DFT results

| formula | case | method | remark | result |
|---|---|---|---|---|
| the gas-phase abstraction MoO2F2 + CH3 → MoO2F + CH3F | - | ωB97X-D3(BJ) | - | ΔS‡ (298 K, 1 bar, doublet path, vs. separated reactants) -127.7 J/(mol K); zero-point energy of the doublet transition state relative to the separated reactants 10.9 kJ mol⁻¹ |
| gas-phase oxidative addition Ir(acac)(cod) + NH3 → IrH(acac)(NH2)(cod) | acac: acetylacetonate, cod: 1,5-cyclooctadiene | ωB97X-D3(BJ) | - | activation entropy at 298 K and 1 bar relative to the separated reactants on the singlet surface -143.2 J/(mol K); ZPE(TS) − ΣZPE(isolated reactants) for the singlet path -2.5 kJ mol⁻¹ |
| the gas-phase reaction Ru(C2H5)Cp(CO)2 + cyclo[OSiH2OSiH2OSiH2] → Ru(OSiH2OSiH2OSiH2CH2CH3)Cp(CO)2 | second reactant: a molecular model of a siloxane ring of three Si; surface modeled: silica | ωB97X-D3(BJ) | - | activation entropy at 298 K and 1 bar relative to the separated reactants on the singlet surface -188.7 J/(mol K); ZPE(TS) − ΣZPE(isolated reactants) for the singlet path -4.4 kJ mol⁻¹ |
| gas-phase reaction HfCpCl3 + Si(OH)(NH2)3 → Hf(OSi(NH2)3)CpCl2 + HCl | second reactant: a molecular model of a silanol on nitride; surface modeled: silicon nitride | ωB97X-D3(BJ) | another of the model's groups binds in the highest saddle, which may lie too low | activation entropy at 298 K and 1 bar relative to the separated reactants on the singlet surface -227.4 J/(mol K); ZPE(TS) − ΣZPE(isolated reactants) for the singlet path -1.0 kJ mol⁻¹ |
| gas-phase reaction Ru(C2H5)Cp(CO) + SiH(OSiH3)3 → RuH(Si(OSiH3)3)(C2H5)Cp(CO) | second reactant: a molecular model of a hydride; surface modeled: silica | ωB97X-D3(BJ) | - | activation entropy at 298 K and 1 bar relative to the separated reactants on the singlet surface -172.1 J/(mol K); ZPE(TS) − ΣZPE(isolated reactants) for the singlet path 1.7 kJ mol⁻¹ |
| the gas-phase protolysis Ru(EtCp)(dmpd) + HCl → Ru(dmpd)Cl + EtCpH | EtCpH: 1-ethylcyclopentadiene, dmpd: 2,4-dimethylpentadienyl | ωB97X-D3(BJ) | - | activation entropy at 298 K and 1 bar relative to the separated reactants on the singlet surface -151.2 J/(mol K); ZPE(TS) − ΣZPE(isolated reactants) for the singlet path 9.9 kJ mol⁻¹ |
| gas-phase reaction Si(CH3)3(NHSi(CH3)3) + cyclo[NHSiH2NHSiH2] → Si(CH3)3(NHSiH2NHSiH2NHSi(CH3)3) | second reactant: a molecular model of a silazane ring of two Si; surface modeled: silicon nitride | ωB97X-D3(BJ) | a structure keeps a stray imaginary mode | activation entropy at 298 K and 1 bar relative to the separated reactants on the singlet surface -231.1 J/(mol K); ZPE(TS) − ΣZPE(isolated reactants) for the singlet path 17.1 kJ mol⁻¹ |
| gas-phase reaction AlCl3 + HI → AlCl2I + HCl | - | ωB97X-D3(BJ) | - | activation entropy at 298 K and 1 bar relative to the separated reactants on the singlet surface -136.9 J/(mol K); ZPE(TS) − ΣZPE(isolated reactants) for the singlet path -2.1 kJ mol⁻¹ |
| gas-phase reaction Hf(MeCp)2(CH3)2 + B(OH)(OSiH3)2 → Hf(OB(OSiH3)2)(MeCp)2(CH3) + CH4 | second reactant: a molecular model of boron's hydroxyl; surface modeled: silica | ωB97X-D3(BJ) | - | activation entropy at 298 K and 1 bar relative to the separated reactants on the singlet surface -220.1 J/(mol K); ZPE(TS) − ΣZPE(isolated reactants) for the singlet path 2.4 kJ mol⁻¹ |
| gas-phase abstraction pathway from Zn(C2H5)2 + CH3 to Zn(CH3CH)(C2H5) + CH4 | - | ωB97X-D3(BJ) | - | ΔS‡ (298 K, 1 bar, doublet path, vs. separated reactants) -126.5 J/(mol K); zero-point energy of the doublet transition state relative to the separated reactants -3.1 kJ mol⁻¹ |
| bimolecular gas-phase exchange MoO2Cl2 + SiH(CH3)3 → MoH(O)2Cl + SiCl(CH3)3 | - | ωB97X-D3(BJ) | - | activation entropy at 298 K and 1 bar relative to the separated reactants on the singlet surface -171.2 J/(mol K); ZPE(TS) − ΣZPE(isolated reactants) for the singlet path 3.6 kJ mol⁻¹ |
| gas-phase reaction Ru(cymene) + Si(OH)(NH2)3 → RuH(OSi(NH2)3)(cymene) | second reactant: a molecular model of a silanol on nitride; surface modeled: silicon nitride; cymene: p-cymene | ωB97X-D3(BJ) (ωB97X-V for some structures) | another of the model's groups binds in the highest saddle, which may lie too low | Δ‡S at 298 K and 1 bar (triplet path, vs. separated reactants) -206.1 J/(mol K); vibrational zero-point energy of the triplet transition state relative to that of the isolated reactants -3.8 kJ mol⁻¹ |
| the gas-phase oxygen transfer Ir(acac)(CO) + N2O → IrO(acac)(CO) + N2 | acac: acetylacetonate | ωB97X-D3(BJ) | - | activation entropy at 298 K and 1 bar relative to the separated reactants on the singlet surface -159.0 J/(mol K); ZPE(TS) − ΣZPE(isolated reactants) for the singlet path -2.4 kJ mol⁻¹ |
| the gas-phase abstraction Ir(acac)(CO)2 + Cl → Ir(CH3C(O)CHC(CH2)O)(CO)2 + HCl | acac: acetylacetonate | ωB97X-D3(BJ) | - | ΔS‡ (298 K, 1 bar, doublet path, vs. separated reactants) -110.4 J/(mol K); zero-point energy of the doublet transition state relative to the separated reactants -18.4 kJ mol⁻¹ |
| vapor-phase conversion of CrO2Cl2 and CO to CrOCl2 and CO2 via oxygen transfer | - | ωB97X-D3(BJ) | spin-contaminated | activation entropy at 298 K and 1 bar relative to the separated reactants on the singlet surface -124.8 J/(mol K); ZPE(TS) − ΣZPE(isolated reactants) for the singlet path 0.0 kJ mol⁻¹ |
| gas-phase abstraction pathway from SnCl4 + CH3 to SnCl3 + CH3Cl | - | ωB97X-D3(BJ) | - | ΔS‡ (298 K, 1 bar, doublet path, vs. separated reactants) -114.3 J/(mol K); zero-point energy of the doublet transition state relative to the separated reactants 10.8 kJ mol⁻¹ |
| the gas-phase abstraction AlCl3 + SiH3 → AlCl2 + SiH3Cl | - | ωB97X-D3(BJ) | - | ΔS‡ (298 K, 1 bar, doublet path, vs. separated reactants) -145.2 J/(mol K); zero-point energy of the doublet transition state relative to the separated reactants 9.2 kJ mol⁻¹ |
| silylation channel of the gas-phase SiH2Cl2 + Si2H6 reaction leading to SiH3SiHCl2 + SiH4 | - | ωB97X-D3(BJ) | - | activation entropy at 298 K and 1 bar relative to the separated reactants on the singlet surface -170.0 J/(mol K); ZPE(TS) − ΣZPE(isolated reactants) for the singlet path 8.6 kJ mol⁻¹ |
| gas-phase abstraction pathway from TiCl4 + CH3 to TiCl3 + CH3Cl | - | ωB97X-D3(BJ) | - | ΔS‡ (298 K, 1 bar, doublet path, vs. separated reactants) -98.1 J/(mol K); zero-point energy of the doublet transition state relative to the separated reactants 9.3 kJ mol⁻¹ |
| gas-phase reaction WF6 + HCl → WClF5 + HF | - | ωB97X-D3(BJ) | - | activation entropy at 298 K and 1 bar relative to the separated reactants on the singlet surface -130.1 J/(mol K); ZPE(TS) − ΣZPE(isolated reactants) for the singlet path 2.6 kJ mol⁻¹ |
| silylation channel of the gas-phase SiH2Cl2 + Si2H6 reaction leading to SiH3SiH2Cl + SiH3Cl | - | ωB97X-D3(BJ) | - | activation entropy at 298 K and 1 bar relative to the separated reactants on the singlet surface -165.9 J/(mol K); ZPE(TS) − ΣZPE(isolated reactants) for the singlet path 8.2 kJ mol⁻¹ |
| the gas-phase addition MoO2Br2 + H2 → Mo(OH)2Br2 | - | ωB97X-D3(BJ) | - | activation entropy at 298 K and 1 bar relative to the separated reactants on the singlet surface -126.8 J/(mol K); ZPE(TS) − ΣZPE(isolated reactants) for the singlet path 7.9 kJ mol⁻¹ |
| bimolecular gas-phase exchange MoO2I2 + SiH2Cl2 → MoH(O)2I + SiHCl2I | - | ωB97X-D3(BJ) | - | activation entropy at 298 K and 1 bar relative to the separated reactants on the singlet surface -177.5 J/(mol K); ZPE(TS) − ΣZPE(isolated reactants) for the singlet path 1.5 kJ mol⁻¹ |
| gas-phase reaction MoCl4 + HI → MoCl3I + HCl | - | ωB97X-D3(BJ) | - | Δ‡S at 298 K and 1 bar (triplet path, vs. separated reactants) -134.8 J/(mol K); vibrational zero-point energy of the triplet transition state relative to that of the isolated reactants 6.7 kJ mol⁻¹ |